Calculated properties

Q: What does GGA-PBEsol give for Fe5W3 in R32 (remark: without LO-TO splitting)?
A: The maximum zone-center phonon frequency (no LO-TO splitting) is 312 cm⁻¹.

Q: What does GGA-PBEsol give for tetragonal La2O2Se in I4/mmm (-1% biaxial strain in the (001) plane) (remark: without LO-TO splitting)?
A: The maximum zone-center phonon frequency (no LO-TO splitting) is 463 cm⁻¹.